Computed values

(101) face of alpha-cristobalite SiO2 carrying 4.9 hydroxyls per square nanometre as single silanols, Cl atom (in Cl3HMoO2; bonded to Mo) of the adsorbed product of the step O-MoCl4* + H2O2 → O-MoCl3(OOH)* + HCl (earlier: MoCl5 binds at O-H and loses Cl as HCl), coverage 0.61 per nm² | r²SCAN ΔSCF on r²SCAN+rVV10 geometries (remark: not checked against measurements; the product may have lower forms) | Cl 2p3/2 XPS chemical shift referenced to the Cl atom bonded to H in the free HCl molecule -2.47 eV | initial-state contribution to the Cl 2p3/2 core-level shift relative to Cl bonded to H in gas-phase HCl 0.02 eV | final-state relaxation contribution to the Cl 2p3/2 chemical shift from chlorine bonded to hydrogen in the free HCl molecule -2.49 eV
low-density amorphous InGaZnO4 (4.75 g/cm³), In atom (bonded to 5 O and 1 H; to 6 O without the defect; 2.07 Å from the defect) at an O vacancy holding two H (charge 0; as two H on metals; the missing O was bonded to 2 In, 1 Ga and 1 Zn; nearest metals In at 2.0 Å, Ga at 2.3 Å, Zn at 2.6 Å, In at 2.6 Å and Zn at 3.5 Å) | LAK on r²SCAN geometries (remark: such values missed their lab check, which had only other elements; a learned potential made the glass; includes a lasting rearrangement of the glass) | ¹¹⁵In NQCC (C_Q) 180 MHz
second intermediate in the aqueous cleavage of the Si-P bond of SiF3-PH2 (a cluster model of phosphorus-doped silicon) by water, 3 further explicit waters, in pure water, associative path; at this point: adduct | ωB97M-V/SMD//B3LYP-D4 | WBI(Si–P_leaving) 0.88 | IAO charge on the central Si atom 1.75 e | leaving P atom charge (IAO) -0.22 e | Wiberg bond index of the newly formed Si–O bond 0.66
CuAl2 intermetallic [I4/mcm, no. 140], Sc solute, rich limits set by the pure elements or spontaneous vacancies, ignoring other compounds | RPBE on r²SCAN geometries (remark: the same calculation in r2SCAN missed its lab check; this route is in doubt) | activation energy for Al-vacancy-mediated diffusion at equilibrium under Cu-rich conditions, referenced to the most stable site 1.61 eV | equilibrium activation energy for diffusion by the Al vacancy mechanism, relative to its most stable site (Al-rich limit) 1.83 eV
A-type La2O3, Co on the La site, net spin 6 μB at charge +2 and 5 μB at charge +1 | DFT (r2SCAN) (remark: the same atoms are lower as another defect; the spin is unsure; one charge would lose its carrier to a band; such values missed their lab check) | effective phonon frequency ħΩ for charge state +2 in the +2/+1 configuration coordinate diagram 17 meV | Franck–Condon relaxation energy in charge state +1 after a vertical transition from charge state +2 0.87 eV | Huang–Rhys factor on the q = +1 potential energy surface, starting from the q = +2 structure 30 | effective phonon frequency ħΩ for charge state +1 in the +2/+1 configuration coordinate diagram 23 meV | emission bandwidth at 0 K for electron capture by a center of charge +2 0.43 eV
diamond-cubic Ge [Fd-3m, no. 227], defect pair of Sb at a substitutional site and the O interstitial, at the measured lattice, charge +1, C1 symmetry, atom: the defect's O, with 2 Ge as neighbours | DFT (r2SCAN) | Einstein wavenumber ν̃_E in the stiffest direction with the remaining atoms held fixed 799 cm^-1 | Einstein wavenumber along the intermediate principal axis (all other atoms fixed) 355 cm^-1 | lowest principal Einstein frequency of the atom with the rest of the lattice held fixed 106 cm^-1
AlP (F-43m) at a substitutional Te doping level of 3.8×10²⁰ cm⁻³ (P-site dopant fraction x = 1.56%), periodic array of neutral dopants, at the undoped r2SCAN lattice, no spin-orbit coupling | DFT (r2SCAN) (remark: not checked against measurements) | shift of the valence band maximum on doping, referenced to the host atomic cores -0.019 eV | unfolded weight at the valence band edge Ev 99 % | Te contribution to the valence band maximum 1.4 % | ΔEC on doping (host-core aligned) -0.034 eV | Bloch character retained by the conduction band edge 99 % | atom-projected weight of Te at the conduction band edge EC 1.4 %
monoclinic ZrO2(001) bearing 7.5 bridging OH per nm² (hydroxylated), reaction O-Zr(C5H5)(NMe2)2* + H2O → O-Zr(C5H5)(NMe2)(OH)* + HNMe2 (co-reactant's ligand exchange; following O-H* + ZrCp(NMe2)3 → O-Zr(C5H5)(NMe2)2* + HNMe2; the grafted Zr is bonded to two O and one OH of the surface), 1.07 nm² cell | r²SCAN+rVV10 (remark: this method missed its lab check on barriers; a higher saddle may lie on the way; the barrier may be largely the molecule's release from another site) | activation energy from the adsorbed state 0.80 eV | transition state energy ETS referenced to the non-interacting reactants -0.14 eV | activation barrier for the reverse reaction, starting from the adsorbed products 1.19 eV